DFT results

Ag3GaSnO5 (P21/c) | r2SCAN+rVV10 | magnetic moment 0.0 μB per atom
ZrLa3N4 (No. 194) | r²SCAN | density 7.19 g/cm³ | energy above competing phases 170 meV/atom | cohesive energy 6.05 eV/atom | states at Fermi level 0.23 per eV per atom
Ga2MoSi (No. 129) | r²SCAN | density 6.27 g/cm³ | energy above competing phases 151 meV/atom | cohesive energy 4.13 eV/atom | states at Fermi level 0.30 per eV per atom
MgSi2O5 (Pmmn) | HSE | formation energy -2.6 eV per atom